With HISS, we obtain for a gallium–nitrogen divacancy (VGa–VN) in Ga1 N1 (total spin moment of 1 μB in the -1 charge state and 0 μB in the -2 charge state) a mass-weighted displacement ΔQ between the charge states (-1/-2) of 1.74 amu^½ Å and a largest displacement of an atom between the charge states (-1/-2) of 0.11 Å.

With DD-r2SCAN, we obtain for zinc on a lattice site (ZnSi) in Si (total spin moment of 1 μB in the -1 charge state and 0 μB in the -2 charge state) (remark: this level is far from its measurements) a mass-weighted displacement ΔQ between the charge states (-1/-2) of 1.35 amu^½ Å and a largest displacement of an atom between the charge states (-1/-2) of 0.09 Å.

Calculations on a substitutional tantalum impurity at the silicon site (TaSi) in beta-Si3N4 (P6_3/m) (total spin moment of 1 μB in the -2 charge state and 0 μB in the -3 charge state) with HISS yield a mass-weighted displacement ΔQ between the charge states (-2/-3) of 6.37 amu^½ Å and a largest displacement of an atom between the charge states (-2/-3) of 0.82 Å.

Calculations on a native carbon interstitial (C_i) in 4H-SiC (total spin moment of 1 μB in the -1 charge state and 0 μB in the -2 charge state) with r2SCAN meta-GGA yield a mass-weighted displacement ΔQ between the charge states (-1/-2) of 0.98 amu^½ Å and a largest displacement of an atom between the charge states (-1/-2) of 0.11 Å.

With DD-r2SCAN, we obtain for Ni on Hf's site in monoclinic HfO2 (P21/c) (net spin 2 μB at charge -2 and 1 μB at charge -3) a mass-weighted displacement ΔQ between the charge states (-2/-3) of 7.55 amu^½ Å and a largest displacement of an atom between the charge states (-2/-3) of 0.89 Å.

Calculations on a substitutional gold impurity at the silicon site (AuSi) in alpha-quartz SiO2 (P3_221) (total spin moment of 1 μB in the 0 charge state and 0 μB in the -1 charge state) with HSE06 hybrid DFT yield a mass-weighted displacement ΔQ between the charge states (0/-1) of 2.58 amu^½ Å and a largest displacement of an atom between the charge states (0/-1) of 0.18 Å.